compound, space group, theory, remark, bulk modulus [GPa]
tetragonal ordered CaS₀.₅Se₀.₅, "I-42d, #122", PBEsol, -, 38
V3Al, P4/mmm, MACE-MPA-0 (machine-learned potential), -, 151
tetragonal RbKHfCl₆, "I-4, #82", r²SCAN, -, 13
AsFCl2, Cm, PET-MAD-S 1.6+D3(BJ) (machine-learned potential), doubtful: it relaxed to a cell whose proportions differ from the given one's by over 8%, 8